First-principles data

wz-GaN with a cation-site In concentration of 8.33%, (0001) film at +2% biaxial strain, one quasi-random Ga44In4N48 cell
functional: DFT-LDA
remark: not checked against measurements
k_t²: 3.3 %

OH-terminated amorphous SiO2 (4.1 OH nm⁻²), reaction Mo(CO)6 → Mo(CO)5* + CO at a full inhibitor layer of acetic acid (bound by AcOH + OH* → C2H3O2* + H2O; 3.4 per nm²), 1.45 nm² cell
functional: r²SCAN+rVV10
remark: one patch of a glass that a learned potential made; the slab has a lower form
QTAIM charge of the reacting O atom at the transition state: -1.67 e
QTAIM charge of the reacting Mo atom at the transition state: 1.42 e
QTAIM charge of the reacting C atom at the transition state: 1.19 e

isolated neutral Si–As atom pair, lowest electronic state found, the interaction energy over the bare nuclei's repulsion
functional: scalar-relativistic r²SCAN
remark: not checked against measurements
screening function φ(0.2 Å): 0.264
screening function φ(0.25 Å): 0.206
screening function φ(0.3 Å): 0.161
screening function φ(0.35 Å): 0.127
screening function φ(0.4 Å): 0.102
screening function φ(0.45 Å): 0.0837

inward diffusion of O at the Cu(110) surface, 1.8 O atoms/nm², from its most stable site on the surface to that up to 2.15 Å deep
functional: BEEF-vdW on rescaled rev-vdW-DF2 geometries
effective barrier for the overall process, ZPE not included: 1.76 eV

interstitial O in amorphous In-Ga-Zn-O with an In:Ga:Zn atomic ratio of 2:1:3, at a site where it rests at charge 0 as a peroxide ion, with O bonded to Zn at 2.14 Å, In at 2.27 Å, In at 2.34 Å, and O bonded to Zn at 2.06 Å, Zn at 2.07 Å, Ga at 2.23 Å
functional: DFT (r2SCAN)
remark: a learned potential made the glass; not checked against measurements, and a related check on crystals missed; a single hole may be bound too weakly; one site in one model
(0/-1) CTL below the CBM: -0.31 eV
acceptor ionization energy (0/-1): 1.43 eV

gaseous SiH2(nPr), name: dihydrido(propyl)silicon
functional: CCSD(T)//ωB97X-D3(BJ)
remark: not checked against measurements
vertical ionization energy: 7.98 eV
adiabatic IE: 6.96 eV
EA_v: 0.69 eV
vertical detachment energy (VDE) of the anion: 1.72 eV

Ir(111)-(2×2)-O (θ = 1/4, fcc sites), C atom (bonded to H, 2 C and Mg; one of 5 alike) of intact adsorbed MgCp2, coverage 0.98 per nm²
functional: RPBE ΔSCF on r²SCAN+rVV10 geometries
remark: its lab check passed, but had no case like this; partly dissociated, with a bond stretched by over 18%
C 1s core-level binding energy (CLBE, Fermi-level reference, aligned to one measured peak): 283.85 eV

aqueous cleavage of the Ga-O bond of [Ga(OH)3-OSi(OH)3]⁻ (a cluster model of a silicate of Ga) by H2O2 (keeping its O-O bond), 3 further explicit waters, etchant at 1 mol/L, a path on which the metal first binds the new group
functional: LC-ωPBE-D3(BJ)/SMD//B3LYP-D4
remark: this method missed its lab check; includes the metal's uptake of water; the metal may hold too few waters; forms with a further bridge, which can be much lower, were left out
Gibbs free energy of the product complex relative to the separated reactants at 25 °C: 20.2 kJ mol⁻¹

amorphous In-Ga-Zn oxide (In:Ga:Zn = 1:3:6), Ga atom (neighbours O at 1.79, 1.84, 1.88 and 1.90 Å; nearest metal Zn at 2.75 Å; 6.15 Å from the defect) at an O vacancy holding one H (charge 0; as H on metal; the missing O was bonded to 1 Ga and 3 Zn; nearest metals Ga at 1.8 Å, Zn at 1.9 Å, Zn at 2.2 Å, Zn at 2.7 Å and Zn at 3.3 Å)
functional: DFT (r2SCAN)
remark: a learned potential made the glass; this form is never the stable one in HSE06
local s spin magnetization inside the PAW sphere: 0.003 electrons
p-projected spin density integrated over the atomic PAW sphere: 0.003 electrons
d spin density integrated over the atom's PAW sphere: 0.001 electrons

FSG (SiOF) with 7 at.% F (modeled as Si36F8O68), one HF molecule, at one cell's lowest site, centred 2.51 Å from the nearest atom of the undisturbed glass, closest contact H to F 1.76 Å
functional: r²SCAN+rVV10
remark: not checked against measurements; the glass is a bond-switching model
incorporation energy E_inc (free-gas reference, negative means bound): -0.48 eV
ZPE correction to the solution energy: 0.07 eV

Hg3Sr in P63/mmc, hexagonal, r2SCAN structure
functional: PBEsol + Boltzmann transport with a constant relaxation time
remark: the same calculation in r2SCAN missed its lab check on Hall coefficients for a constant mean free path; a component's sign depends on the scattering that is assumed
ordinary Hall coefficient R_0 at 295 K in a weak field parallel to a (negative for electron-like carriers): -3.05 ×10⁻¹⁰ m³/C
ordinary weak-field Hall coefficient at 295 K with the field along the c axis (negative for electron-like carriers): 0.057 ×10⁻¹⁰ m³/C
direction-averaged ordinary low-field Hall coefficient R_H at 295 K (negative for electrons): -2.01 ×10⁻¹⁰ m³/C

NiAl(110) slab, initially bare, with Br surface coverage of 17.3 atoms per square nanometre, removal of one surface atom as NiBr2(g), 0.92 nm² cell
functional: RPBE//r²SCAN+rVV10
remark: not checked against measurements; a rebuilt layer, which a real surface needn't reach; an upper bound
removal energy at the easiest site found, with any ligands taken from the surface: 0.47 eV

the reaction CH3C* → CH3* + C* on Al-terminated Al3Ta(110)
functional: harmonic transition-state theory on optB88-vdW//rev-vdW-DF2
remark: the same calculation in rev-vdW-DF2 missed its lab check on barriers
200 °C forward rate constant, log10(k/s⁻¹): -7.1
300 °C forward rate constant, log10(k/s⁻¹): -3.5
400 °C forward rate constant, log10(k/s⁻¹): -1.0

OH-terminated amorphous HfO2 (6.7 OH nm⁻²), 1,2-ethanedithiol adsorbed, 1.19 nm² cell, gas at 10 Pa
functional: transition-state theory on HSE06-D3(BJ)//r²SCAN+rVV10
remark: not checked against measurements; one patch of a glass that a learned potential made
log₁₀ of the equilibrium fractional surface coverage of the undissociated molecule at 250 °C, reactions excluded: -0.8

gaseous Mo(OH)2F2
functional: PW6B95-D3(BJ)//ωB97X-D3(BJ)
remark: the singlet is spin-contaminated, so the true gap may be twice this
E(singlet) − E(triplet): 32.6 kJ mol⁻¹

the reactant complex of the gas-phase insertion ZrCl4 + SiF2 → Zr(SiClF2)Cl3, singlet
functional: ωB97M-V//ωB97X-D3(BJ)
remark: not checked against measurements
relative enthalpy ΔH at 298 K (isolated reactants taken as zero): -36.6 kJ mol⁻¹

gas-phase reaction SnMe3(NEtMe) → SnMe2(NEtMe) + Me
functional: a collision-limit estimate on ωB97M(2)//PBE0-D3(BJ)
remark: not checked against measurements
upper bound on log10(k∞/s⁻¹) at 200 °C: -12.8
upper bound on log10(k∞/s⁻¹) at 300 °C: -7.3
upper bound on log10(k∞/s⁻¹) at 400 °C: -3.5

bare Ta(110), ordered monolayer of the thiol C2H6S (R-SH → RS* + ½ H2, R = ethyl)
functional: optB88-vdW on rev-vdW-DF2 geometries
remark: this kind of calculation missed its lab check
SAM packing density with the lowest energy per adsorbate (3.72 vs 4.35 vs 5.21): 3.72 molecules/nm²

perovskite-type SrTiO3 in which zirconium replaces 1 of the titanium atoms in 8 formula units, stress-free, space group R3, pseudocubic axes a ≤ b ≤ c
functional: DFT (PBEsol)
remark: the same calculation in PBEsol on the r2SCAN+rVV10 structure missed its lab check
ε_∞,aa: 5.76
ε_∞ along b: 5.76
clamped-ion dielectric constant in the c direction: 5.76

CHNH on the Al/Sc-terminated (111) surface of Al3Sc
functional: r²SCAN+rVV10//rev-vdW-DF2
remark: the same calculation in rev-vdW-DF2 missed its lab check
formation energy (gas-phase references: CH4, NH3, H2): 1.03 eV

Cl substituting for Mo at the coincidence interface of tetragonal MoSi2(110) with N-terminated wurtzite AlN(000-1), one solute atom per 0.71 nm², matched at 4:9 surface cells, rotated by 0.1°, AlN strained by -2.8% and -3.1%
functional: DFT (r2SCAN)
remark: not checked against measurements; an idealized interface, with no sites tried inside the AlN; the conductor would break within itself first; the fracture surfaces are metastable
substitutional-solute segregation energy to the MoSi2 fracture surface from bulk MoSi2 (negative for favorable segregation): -10.19 eV

zincblende GaP
functional: HSE06 (partly with r²SCAN force constants) + Boltzmann transport (3- and 4-phonon and isotope scattering)
remark: only informally compared with measurements
lattice thermal conductivity (T = 300 K, boundary mean free path Λ_b = 20 nm): 8.39 W/m·K
lattice thermal conductivity (T = 300 K, boundary mean free path Λ_b = 100 nm): 23.5 W/m·K
lattice thermal conductivity (T = 300 K, boundary mean free path Λ_b = 1000 nm): 63.0 W/m·K

t-KNbO3(001) (space group P4mm) between TiC(001) electrodes in short circuit, 17 cation planes thick, ending in KO, rock-salt TiC strained to fit the film, abrupt single-domain model
functional: RPBE on r²SCAN+rVV10 geometries
remark: the same calculation in r2SCAN+rVV10 missed its lab check; the electrode is strained by up to 8.1%; sensitive to the k-mesh; carriers spilled into the film in r2SCAN+rVV10, so barriers and fields reflect a pinned band edge, not the interface; includes any change in the interface's bonding
switching-induced shift of the electron injection barrier (P away from minus toward the electrode): 0.68 eV

Sn at the Σ5 (210)[001] symmetric tilt grain boundary in bcc Mo, one solute atom per 0.89 nm²
functional: DFT (PBEsol)
remark: the same calculation in r2SCAN missed its lab check
lowest segregation energy, referenced to a substitutional site in bulk Mo (negative values favour segregation): -0.86 eV